Relaxed structures from a DFT study of In at the coincidence interface of Rh(111) with Ti-terminated TiN(111)

They can include metastable forms and reference structures, such as a clean host or a free molecule. Learned potentials proposed many of the starting structures, and made any amorphous part.

A periodic cell (InN39Rh95Ti52), relaxed in r2SCAN with the first 42 atoms held:
187
Lattice="10.7495 0 0 -5.3747 9.3093 0 5.3747 -3.1031 22.6404" pbc="T T T"
N -0.007 6.211 18.443
N 8.236 -2.382 18.465
N 11.131 -1.672 18.489
N 14.062 -0.972 18.465
N 6.213 -0.243 18.474
N 9.096 0.505 18.489
N 11.999 1.18 18.489
N 4.157 1.887 18.52
N 7.029 2.67 18.52
N 9.928 3.368 18.465
N 2.043 4.051 18.474
N 4.915 4.766 18.52
N 7.847 5.515 18.474
Ti 10.742 0.004 19.644
Ti 12.8 -2.107 19.669
Ti 4.987 -1.451 19.657
Ti 7.885 -0.723 19.669
Ti 2.906 0.68 19.663
Ti 5.868 1.402 19.665
Ti 8.7 2.19 19.663
Ti 11.541 2.843 19.669
Ti 3.639 3.527 19.665
Ti 6.594 4.395 19.665
Ti 9.505 5.058 19.657
Ti 1.61 5.716 19.657
Ti 4.495 6.453 19.663
Rh 3.951 -0.752 21.787
Rh 6.628 -0.761 21.791
Rh 9.431 -0.79 21.755
Rh 12.085 -0.733 21.755
Rh 8.003 1.464 21.804
Rh 10.709 1.537 21.755
Rh 2.626 1.647 21.804
Rh 9.418 3.81 21.787
Rh 1.387 3.95 21.791
Rh 8.087 6.134 21.791
Rh -0.007 6.211 21.763
Rh 5.473 6.212 21.804
Rh 2.733 6.264 21.787
Rh 5.28 1.582 21.918
Rh 6.732 3.795 21.918
Rh 4.089 3.946 21.918
Rh -0.041 1.54 1.414
Rh 8.053 1.532 1.405
Rh 2.655 1.556 1.404
Rh 5.38 1.551 1.403
Rh -1.4 3.872 1.438
Rh 1.289 3.856 1.436
Rh 4.008 3.86 1.4
Rh 6.696 3.893 1.401
Rh 2.697 6.173 1.44
Rh 5.372 6.219 1.407
Rh -2.699 6.251 1.434
Rh 1.369 8.512 1.437
Rh 4.037 8.519 1.42
Rh -4.045 8.562 1.418
Rh -1.34 8.573 1.441
Rh -0.013 6.209 1.475
Rh 1.319 0.768 3.59
Rh 4.016 0.789 3.61
Rh 6.702 0.771 3.607
Rh 9.38 0.767 3.61
Rh -0.039 3.093 3.609
Rh 2.666 3.099 3.601
Rh 5.355 3.1 3.602
Rh 8.028 3.095 3.611
Rh -1.387 5.437 3.602
Rh 1.326 5.417 3.614
Rh 4.034 5.423 3.591
Rh 6.698 5.433 3.602
Rh 2.681 7.744 3.617
Rh -2.705 7.774 3.612
Rh -0.01 7.763 3.622
Rh 5.362 7.756 3.61
Rh 2.66 -0.003 5.794
Rh 5.364 0.001 5.793
Rh 8.051 -0.001 5.802
Rh 10.725 -0.006 5.803
Rh 1.315 2.292 5.763
Rh 4.005 2.319 5.803
Rh 6.697 2.33 5.802
Rh 9.382 2.326 5.809
Rh 2.678 4.645 5.758
Rh -0.052 4.654 5.756
Rh 5.343 4.654 5.791
Rh 8.021 4.664 5.788
Rh -1.377 6.984 5.78
Rh 1.327 6.967 5.791
Rh 4.009 6.971 5.797
Rh 6.681 6.988 5.8
Rh -0.062 6.235 7.932
Rh 4.04 -0.767 7.974
Rh 6.725 -0.785 7.972
Rh 9.38 -0.812 8.017
Rh 12.071 -0.764 8.008
Rh 2.716 1.488 7.998
Rh 10.669 1.492 8.013
Rh 5.37 1.553 7.997
Rh 8.022 1.557 8.009
In 1.294 3.819 8.02
Rh 4.049 3.843 7.993
Rh 6.662 3.889 7.996
Rh 9.282 3.891 7.984
Rh 2.671 6.191 7.975
Rh 5.327 6.181 8.002
Rh 8.004 6.232 7.966
Rh -1.416 5.495 10.142
Rh 0.043 7.721 10.134
Rh 1.214 5.35 10.236
Rh -2.673 7.84 10.245
Rh 4.087 0.747 10.27
Rh 6.749 0.734 10.265
Rh 9.359 0.715 10.31
Rh 1.274 0.795 10.3
Rh 2.628 3.025 10.34
Rh 5.337 3.095 10.309
Rh 10.557 3.067 10.324
Rh 7.973 3.154 10.272
Rh 3.93 5.352 10.265
Rh 6.654 5.493 10.266
Rh 2.694 7.651 10.269
Rh 5.368 7.77 10.3
Ti 4.882 -1.385 12.393
Ti 7.842 -0.666 12.402
Ti 10.749 0.008 12.413
Ti 2.857 0.739 12.393
Ti 5.758 1.465 12.406
Ti 8.696 2.123 12.394
Ti 0.877 2.88 12.41
Ti 3.758 3.605 12.423
Ti 6.613 4.262 12.406
Ti 9.537 4.938 12.404
Ti 1.734 5.798 12.422
Ti 4.579 6.473 12.385
Ti 7.417 7.127 12.392
N -1.66 6.658 13.538
N 1.211 7.44 13.547
N 9.495 -1.171 13.569
N 12.396 -0.495 13.567
N 4.529 0.257 13.586
N 7.431 0.985 13.594
N 10.362 1.684 13.574
N 2.507 2.393 13.608
N 5.378 3.11 13.623
N 8.275 3.81 13.584
N 0.454 4.558 13.562
N 3.327 5.27 13.599
N 6.191 5.952 13.595
Ti 11.151 -1.672 14.788
Ti 3.295 -0.959 14.772
Ti 6.194 -0.221 14.776
Ti 9.096 0.498 14.796
Ti 11.999 1.19 14.797
Ti 4.141 1.91 14.793
Ti 7.033 2.643 14.789
Ti 9.935 3.345 14.784
Ti 2.077 4.067 14.786
Ti 4.955 4.779 14.792
Ti 7.853 5.487 14.773
Ti -0.002 6.218 14.753
Ti 2.894 6.945 14.782
N 12.807 -2.151 16.024
N 4.955 -1.426 16.016
N 7.847 -0.698 16.027
N 10.746 0.005 16.03
N 2.896 0.711 16.036
N 5.789 1.442 16.048
N 8.687 2.163 16.036
N 11.585 2.868 16.03
N 6.611 4.304 16.048
N 9.509 5.019 16.017
N 1.65 5.741 16.02
N 4.535 6.453 16.037
N 3.722 3.583 16.051
Ti 6.604 -1.897 17.274
Ti 9.494 -1.18 17.267
Ti 12.397 -0.486 17.268
Ti 4.549 0.236 17.288
Ti 7.447 0.971 17.286
Ti 10.343 1.683 17.27
Ti 2.479 2.378 17.288
Ti 5.37 3.108 17.317
Ti 8.266 3.835 17.288
Ti 0.416 4.544 17.275
Ti 3.293 5.254 17.29
Ti 6.184 5.977 17.284
Ti 9.088 6.68 17.274

A periodic cell (InN39Rh95Ti52), relaxed in r2SCAN with the first 42 atoms held:
187
Lattice="10.7495 0 0 -5.3747 9.3093 0 5.3747 -3.1031 22.6404" pbc="T T T"
N -0.007 6.211 18.443
N 8.236 -2.382 18.465
N 11.131 -1.672 18.489
N 14.062 -0.972 18.465
N 6.213 -0.243 18.474
N 9.096 0.505 18.489
N 11.999 1.18 18.489
N 4.157 1.887 18.52
N 7.029 2.67 18.52
N 9.928 3.368 18.465
N 2.043 4.051 18.474
N 4.915 4.766 18.52
N 7.847 5.515 18.474
Ti 10.742 0.004 19.644
Ti 12.8 -2.107 19.669
Ti 4.987 -1.451 19.657
Ti 7.885 -0.723 19.669
Ti 2.906 0.68 19.663
Ti 5.868 1.402 19.665
Ti 8.7 2.19 19.663
Ti 11.541 2.843 19.669
Ti 3.639 3.527 19.665
Ti 6.594 4.395 19.665
Ti 9.505 5.058 19.657
Ti 1.61 5.716 19.657
Ti 4.495 6.453 19.663
Rh 3.951 -0.752 21.787
Rh 6.628 -0.761 21.791
Rh 9.431 -0.79 21.755
Rh 12.085 -0.733 21.755
Rh 8.003 1.464 21.804
Rh 10.709 1.537 21.755
Rh 2.626 1.647 21.804
Rh 9.418 3.81 21.787
Rh 1.387 3.95 21.791
Rh 8.087 6.134 21.791
Rh -0.007 6.211 21.763
Rh 5.473 6.212 21.804
Rh 2.733 6.264 21.787
Rh 5.28 1.582 21.918
Rh 6.732 3.795 21.918
Rh 4.089 3.946 21.918
Rh -0.03 1.548 1.418
Rh 8.06 1.538 1.405
Rh 2.664 1.564 1.406
Rh 5.388 1.558 1.403
Rh -1.394 3.879 1.438
Rh 1.299 3.862 1.433
Rh 4.016 3.868 1.404
Rh 6.703 3.901 1.403
Rh 2.708 6.176 1.44
Rh 5.384 6.225 1.406
Rh -2.694 6.257 1.431
Rh 1.378 8.518 1.432
Rh 4.047 8.522 1.419
Rh -4.032 8.566 1.419
Rh -1.332 8.581 1.438
Rh -0.005 6.212 1.477
Rh 1.334 0.791 3.607
Rh 4.031 0.798 3.611
Rh 6.715 0.781 3.608
Rh 9.396 0.775 3.608
Rh -0.025 3.089 3.596
Rh 2.68 3.109 3.61
Rh 5.369 3.11 3.602
Rh 8.041 3.106 3.612
Rh -1.361 5.439 3.613
Rh 1.343 5.426 3.614
Rh 4.037 5.426 3.612
Rh 6.713 5.44 3.608
Rh -2.702 7.792 3.596
Rh 0.003 7.774 3.613
Rh 2.71 7.759 3.597
Rh 5.379 7.766 3.608
Rh -0.011 4.629 5.749
Rh -1.377 7.012 5.748
Rh 1.37 7.002 5.749
Rh 2.68 0.008 5.798
Rh 5.386 0.01 5.798
Rh 8.075 0.011 5.795
Rh 10.744 0.008 5.81
Rh 1.331 2.318 5.796
Rh 4.028 2.326 5.802
Rh 6.717 2.342 5.802
Rh 9.4 2.335 5.798
Rh 2.676 4.647 5.798
Rh 5.361 4.662 5.801
Rh 8.045 4.676 5.798
Rh 4.027 6.99 5.799
Rh 6.701 7.003 5.795
In -0.004 6.216 7.947
Rh 9.409 -0.786 8.01
Rh 12.1 -0.751 8.012
Rh 4.038 -0.7 7.977
Rh 6.775 -0.71 7.971
Rh 2.702 1.553 8.009
Rh 5.396 1.573 7.996
Rh 8.054 1.581 8.009
Rh 10.724 1.562 8.011
Rh 1.357 3.805 7.972
Rh 4.025 3.858 7.996
Rh 6.69 3.903 7.995
Rh 9.337 3.866 7.977
Rh 2.735 6.169 7.977
Rh 5.355 6.201 8.009
Rh 7.979 6.241 7.972
Rh 1.289 5.369 10.198
Rh -1.379 5.528 10.203
Rh 0.09 7.759 10.203
Rh 1.309 0.804 10.302
Rh 4.11 0.779 10.273
Rh 6.792 0.78 10.278
Rh 9.404 0.75 10.302
Rh -0.103 3.12 10.254
Rh 2.641 3.051 10.278
Rh 5.373 3.111 10.293
Rh 8.025 3.189 10.272
Rh 3.985 5.372 10.272
Rh 6.686 5.508 10.279
Rh 2.731 7.677 10.254
Rh 5.403 7.786 10.302
Rh -2.635 7.852 10.256
Ti 4.866 -1.399 12.414
Ti 7.824 -0.673 12.397
Ti 10.739 0.002 12.413
Ti 2.85 0.732 12.39
Ti 5.747 1.458 12.407
Ti 8.68 2.113 12.39
Ti 0.863 2.865 12.398
Ti 3.75 3.603 12.405
Ti 6.605 4.261 12.406
Ti 9.514 4.925 12.414
Ti 1.715 5.79 12.415
Ti 4.569 6.473 12.393
Ti 7.409 7.127 12.399
N 9.483 -1.172 13.568
N 12.388 -0.497 13.569
N 4.52 0.253 13.591
N 7.42 0.979 13.596
N 10.352 1.68 13.569
N 2.498 2.391 13.595
N 5.366 3.106 13.618
N 8.259 3.8 13.593
N 0.443 4.548 13.552
N 3.317 5.266 13.591
N 6.181 5.949 13.596
N -1.675 6.648 13.554
N 1.204 7.431 13.553
Ti 11.143 -1.673 14.792
Ti 3.286 -0.96 14.781
Ti 6.187 -0.226 14.778
Ti 9.088 0.494 14.791
Ti 11.992 1.19 14.791
Ti 4.131 1.908 14.788
Ti 7.022 2.637 14.789
Ti 9.926 3.339 14.781
Ti 2.07 4.063 14.777
Ti 4.945 4.775 14.788
Ti 7.841 5.483 14.779
Ti -0.01 6.209 14.755
Ti 2.885 6.941 14.781
N 12.8 -2.153 16.027
N 4.95 -1.43 16.019
N 7.843 -0.701 16.027
N 10.741 0.004 16.03
N 2.89 0.711 16.036
N 5.782 1.44 16.048
N 8.681 2.16 16.037
N 11.58 2.866 16.027
N 3.715 3.581 16.048
N 6.603 4.3 16.049
N 9.504 5.015 16.019
N 1.645 5.736 16.018
N 4.53 6.45 16.037
Ti 6.602 -1.899 17.276
Ti 9.491 -1.181 17.268
Ti 12.394 -0.486 17.268
Ti 4.547 0.236 17.289
Ti 7.445 0.97 17.285
Ti 10.34 1.681 17.268
Ti 2.477 2.377 17.285
Ti 5.368 3.108 17.317
Ti 8.264 3.834 17.288
Ti 0.415 4.542 17.276
Ti 3.291 5.253 17.289
Ti 6.181 5.975 17.285
Ti 9.086 6.679 17.275

A periodic cell (InN39Rh95Ti52), relaxed in r2SCAN with the first 42 atoms held:
187
Lattice="10.7495 0 0 -5.3747 9.3093 0 5.3747 -3.1031 22.6404" pbc="T T T"
N -0.007 6.211 18.443
N 8.236 -2.382 18.465
N 11.131 -1.672 18.489
N 14.062 -0.972 18.465
N 6.213 -0.243 18.474
N 9.096 0.505 18.489
N 11.999 1.18 18.489
N 4.157 1.887 18.52
N 7.029 2.67 18.52
N 9.928 3.368 18.465
N 2.043 4.051 18.474
N 4.915 4.766 18.52
N 7.847 5.515 18.474
Ti 10.742 0.004 19.644
Ti 12.8 -2.107 19.669
Ti 4.987 -1.451 19.657
Ti 7.885 -0.723 19.669
Ti 2.906 0.68 19.663
Ti 5.868 1.402 19.665
Ti 8.7 2.19 19.663
Ti 11.541 2.843 19.669
Ti 3.639 3.527 19.665
Ti 6.594 4.395 19.665
Ti 9.505 5.058 19.657
Ti 1.61 5.716 19.657
Ti 4.495 6.453 19.663
Rh 3.951 -0.752 21.787
Rh 6.628 -0.761 21.791
Rh 9.431 -0.79 21.755
Rh 12.085 -0.733 21.755
Rh 8.003 1.464 21.804
Rh 10.709 1.537 21.755
Rh 2.626 1.647 21.804
Rh 9.418 3.81 21.787
Rh 1.387 3.95 21.791
Rh 8.087 6.134 21.791
Rh -0.007 6.211 21.763
Rh 5.473 6.212 21.804
Rh 2.733 6.264 21.787
Rh 5.28 1.582 21.918
Rh 6.732 3.795 21.918
Rh 4.089 3.946 21.918
Rh -0.028 1.546 1.414
Rh 8.067 1.539 1.401
Rh 2.664 1.564 1.404
Rh 5.391 1.558 1.401
Rh -1.389 3.879 1.437
Rh 1.299 3.864 1.432
Rh 4.018 3.87 1.402
Rh 6.707 3.903 1.399
Rh 2.709 6.18 1.441
Rh 5.386 6.228 1.405
Rh -2.69 6.258 1.431
Rh 1.382 8.517 1.433
Rh 4.051 8.525 1.417
Rh -4.032 8.567 1.417
Rh -1.331 8.578 1.438
Rh -0.002 6.212 1.474
Rh 1.338 0.789 3.601
Rh 4.034 0.798 3.602
Rh 6.722 0.781 3.598
Rh 9.4 0.775 3.603
Rh -0.019 3.104 3.607
Rh 2.684 3.112 3.6
Rh 5.371 3.113 3.595
Rh 8.047 3.109 3.597
Rh -1.357 5.442 3.613
Rh 1.347 5.429 3.618
Rh 4.04 5.43 3.608
Rh 6.713 5.444 3.603
Rh -2.689 7.784 3.605
Rh 0.009 7.774 3.612
Rh 2.702 7.755 3.613
Rh 5.38 7.767 3.607
Rh 2.689 0.011 5.785
Rh 5.395 0.016 5.779
Rh 8.078 0.014 5.797
Rh 10.748 0.01 5.804
Rh 1.324 2.331 5.77
Rh 4.034 2.332 5.787
Rh 9.401 2.34 5.792
Rh 6.735 2.35 5.771
Rh 2.686 4.648 5.791
Rh -0.011 4.656 5.778
Rh 5.367 4.664 5.797
Rh 8.049 4.671 5.783
Rh -1.347 6.986 5.759
Rh 1.356 6.989 5.784
Rh 4.034 6.989 5.8
Rh 6.708 7.001 5.797
Rh 4.069 -0.794 7.909
Rh 2.662 1.576 7.94
Rh 5.43 1.586 7.933
Rh 0.002 6.21 7.923
Rh 6.756 -0.755 7.971
Rh 9.416 -0.779 8.009
Rh 12.104 -0.748 8.007
Rh 8.061 1.587 7.998
Rh 10.729 1.562 8.004
Rh 1.322 3.857 7.955
Rh 4.031 3.86 7.989
Rh 6.704 3.907 7.979
Rh 9.367 3.912 7.974
Rh 2.691 6.174 7.971
Rh 5.365 6.202 8.004
Rh 8.041 6.246 7.96
In 4.123 0.804 10.096
Rh 1.295 5.381 10.128
Rh -1.348 5.537 10.136
Rh -0.094 3.115 10.248
Rh 0.133 7.71 10.168
Rh -2.646 7.833 10.243
Rh 1.287 0.812 10.315
Rh 6.844 0.766 10.286
Rh 9.427 0.753 10.31
Rh 2.62 3.093 10.28
Rh 5.401 3.168 10.302
Rh 8.037 3.198 10.267
Rh 3.988 5.382 10.26
Rh 6.715 5.516 10.28
Rh 2.76 7.685 10.251
Rh 5.419 7.789 10.307
Ti 4.868 -1.42 12.407
Ti 7.824 -0.68 12.404
Ti 10.723 0 12.427
Ti 5.79 1.471 12.438
Ti 8.684 2.119 12.392
Ti 0.852 2.861 12.405
Ti 3.755 3.603 12.409
Ti 6.611 4.265 12.418
Ti 9.508 4.923 12.39
Ti 1.714 5.785 12.395
Ti 4.563 6.474 12.393
Ti 7.396 7.13 12.413
Ti 2.792 0.724 12.487
N 0.439 4.55 13.54
N -1.679 6.644 13.547
N 1.203 7.422 13.549
N 9.477 -1.176 13.578
N 12.374 -0.499 13.59
N 4.522 0.253 13.564
N 7.426 0.979 13.609
N 10.344 1.68 13.58
N 2.493 2.399 13.606
N 5.368 3.109 13.627
N 8.263 3.803 13.593
N 3.312 5.266 13.589
N 6.177 5.952 13.602
Ti -0.012 6.204 14.749
Ti 11.142 -1.667 14.798
Ti 3.294 -0.959 14.783
Ti 6.171 -0.227 14.767
Ti 9.083 0.495 14.799
Ti 11.982 1.191 14.809
Ti 4.134 1.905 14.796
Ti 7.026 2.642 14.799
Ti 9.923 3.345 14.779
Ti 2.067 4.058 14.775
Ti 4.945 4.776 14.791
Ti 7.843 5.485 14.781
Ti 2.882 6.937 14.783
N 12.801 -2.153 16.03
N 4.95 -1.433 16.018
N 7.839 -0.703 16.026
N 10.736 0.003 16.039
N 2.89 0.71 16.04
N 5.782 1.438 16.049
N 8.681 2.162 16.04
N 11.577 2.871 16.032
N 3.713 3.581 16.049
N 9.503 5.016 16.018
N 1.643 5.735 16.016
N 4.525 6.449 16.038
N 6.603 4.302 16.05
Ti 6.602 -1.898 17.275
Ti 9.491 -1.183 17.273
Ti 12.394 -0.488 17.273
Ti 4.547 0.235 17.292
Ti 7.444 0.968 17.286
Ti 10.338 1.682 17.27
Ti 2.477 2.378 17.288
Ti 5.367 3.108 17.319
Ti 8.264 3.835 17.289
Ti 0.414 4.542 17.275
Ti 3.288 5.253 17.289
Ti 6.179 5.974 17.288
Ti 9.086 6.678 17.275

A slab (InN39Rh95Ti52, net moment 8.6 μB), relaxed in r2SCAN with the first 42 atoms held:
187
Lattice="10.7495 0 0 -5.3747 9.3093 0 0 0 33.36" pbc="T T F"
N -0.822 3.368 12.535
N 2.042 4.051 12.544
N -2.903 5.515 12.544
N -0.008 6.21 12.513
N 2.861 6.926 12.535
N -2.062 8.337 12.535
N 0.837 9.066 12.544
N 9.095 0.505 12.559
N 1.25 1.18 12.559
N 4.157 1.887 12.59
N 7.029 2.67 12.59
N 4.915 4.766 12.59
N 5.756 7.637 12.559
Ti 10.742 0.004 13.714
Ti 2.906 0.68 13.732
Ti 5.868 1.401 13.734
Ti 8.7 2.19 13.732
Ti 0.792 2.842 13.739
Ti 3.639 3.526 13.734
Ti 6.594 4.394 13.734
Ti -1.244 5.057 13.727
Ti 1.609 5.716 13.727
Ti 4.495 6.453 13.732
Ti -3.324 7.202 13.739
Ti -0.388 7.858 13.727
Ti 2.509 8.586 13.739
Rh -0.04 1.537 15.825
Rh -0.008 6.21 15.833
Rh 4.056 8.519 15.825
Rh -4.039 8.576 15.825
Rh 8.003 1.464 15.874
Rh 2.625 1.646 15.874
Rh -1.332 3.81 15.857
Rh 1.386 3.95 15.861
Rh -2.662 6.133 15.861
Rh 5.472 6.212 15.874
Rh 2.733 6.264 15.857
Rh 1.253 8.548 15.861
Rh -1.425 8.557 15.857
Rh 5.28 1.582 15.988
Rh 6.731 3.795 15.988
Rh 4.089 3.945 15.988
Ti 10.741 0.005 6.5
Ti 2.886 0.722 6.504
Ti 5.779 1.438 6.508
Ti 8.673 2.153 6.504
Ti 0.819 2.868 6.503
Ti 3.713 3.585 6.508
Ti 6.606 4.3 6.508
Ti -1.249 5.016 6.503
Ti 1.647 5.734 6.503
Ti 4.54 6.449 6.504
Ti -3.317 7.165 6.503
Ti -0.423 7.883 6.503
Ti 2.472 8.599 6.503
N 4.54 0.244 7.633
N 7.434 0.962 7.633
N -0.42 1.676 7.63
N 2.475 2.39 7.633
N 5.367 3.108 7.636
N 8.26 3.824 7.633
N 0.407 4.538 7.63
N 3.3 5.255 7.633
N 6.191 5.971 7.633
N -1.664 6.688 7.629
N 1.233 7.406 7.63
N 4.125 8.121 7.63
N -3.729 8.835 7.63
Ti 9.088 0.485 8.842
Ti 1.235 1.196 8.842
Ti -0.837 3.348 8.843
Ti 2.059 4.058 8.843
Ti -2.905 5.497 8.843
Ti -0.008 6.211 8.838
Ti 2.886 6.925 8.843
Ti 5.778 7.642 8.841
Ti -2.073 8.36 8.843
Ti 0.823 9.077 8.843
Ti 4.13 1.913 8.851
Ti 7.02 2.633 8.851
Ti 4.952 4.776 8.851
N 10.741 0.004 10.096
N 2.889 0.716 10.098
N 5.783 1.44 10.106
N 8.677 2.158 10.098
N 0.825 2.866 10.093
N 3.715 3.581 10.106
N 6.603 4.301 10.106
N -1.249 5.017 10.089
N 1.646 5.733 10.088
N 4.534 6.449 10.098
N -3.321 7.162 10.093
N -0.421 7.882 10.089
N 2.472 8.604 10.093
Ti -0.411 1.68 11.343
Ti 4.117 8.126 11.342
Ti -3.729 8.825 11.342
Ti 4.551 0.238 11.36
Ti 7.446 0.971 11.36
Ti 2.477 2.375 11.359
Ti 5.367 3.107 11.387
Ti 8.26 3.836 11.36
Ti 0.413 4.539 11.352
Ti 3.289 5.248 11.361
Ti 6.177 5.977 11.359
Ti -1.665 6.681 11.351
Ti 1.229 7.411 11.352
Rh 1.328 0.796 18.113
Rh 6.672 0.759 18.148
Rh 9.39 0.765 18.113
Rh 0.009 3.123 18.119
Rh 2.682 3.153 18.148
Rh -1.328 5.418 18.137
Rh 6.75 5.411 18.147
Rh -2.69 7.74 18.118
Rh -0.032 7.752 18.138
Rh 2.658 7.768 18.118
Rh 5.385 7.762 18.113
Rh 3.983 0.775 18.153
Rh 5.369 3.107 18.191
Rh 8.08 3.075 18.154
Rh 1.34 5.462 18.151
Rh 4.039 5.473 18.155
Rh 2.665 0 20.318
Rh 5.348 0.006 20.33
Rh 8.053 0.01 20.316
Rh 10.743 0.004 20.307
Rh 1.341 2.33 20.315
Rh 4.019 2.333 20.339
Rh 6.713 2.323 20.348
Rh 9.408 2.318 20.319
Rh 8.063 4.643 20.33
Rh 0 4.654 20.329
Rh 2.692 4.673 20.339
Rh 5.379 4.663 20.339
Rh -1.361 6.98 20.32
Rh 1.333 7 20.329
Rh 4.029 7.003 20.318
Rh 6.711 6.982 20.316
Rh -0.005 1.554 22.524
Rh 2.681 1.553 22.528
Rh 5.371 1.556 22.541
Rh 8.06 1.555 22.538
Rh -1.338 3.884 22.509
Rh 1.34 3.882 22.522
Rh 4.02 3.889 22.518
Rh 6.716 3.88 22.541
Rh -2.693 6.208 22.521
Rh -0.006 6.212 22.517
Rh 2.684 6.216 22.523
Rh 5.371 6.214 22.528
Rh -4.038 8.537 22.523
Rh -1.351 8.538 22.523
Rh 1.338 8.532 22.508
Rh 4.026 8.542 22.524
Rh 1.336 0.78 24.704
Rh 4.031 0.784 24.71
Rh 6.713 0.794 24.73
Rh 9.393 0.785 24.714
Rh -0.011 3.111 24.693
Rh 2.686 3.112 24.695
Rh 5.381 3.101 24.732
Rh 8.046 3.1 24.729
Rh -1.348 5.426 24.691
Rh 1.337 5.436 24.705
Rh 4.023 5.43 24.695
Rh 6.712 5.427 24.71
Rh -2.694 7.759 24.699
Rh -0.002 7.764 24.691
Rh 2.673 7.768 24.694
Rh 5.366 7.764 24.704
Rh -0.001 0.003 26.864
Rh 2.683 0.002 26.86
Rh -1.292 2.323 26.869
Rh 1.343 2.333 26.86
Rh 3.977 2.321 26.869
Rh -2.671 4.711 26.868
Rh -0.008 4.655 26.852
Rh 2.692 4.656 26.853
Rh 5.355 4.71 26.869
Rh -1.345 6.985 26.856
Rh 1.34 6.995 26.851
Rh 4.025 6.986 26.86
Rh 6.714 6.988 26.86
Rh -0.038 9.272 26.867
Rh 2.719 9.273 26.87
In 6.717 2.332 27.322
